First-principles data

At the LDA level, the (100) surface of CaAu2GaAl (space group P4/nmm) (8.6 Å film) (remark: doubtful) shows a DOS near EF (about ±0.2 eV) of 0.399 states/eV per atom.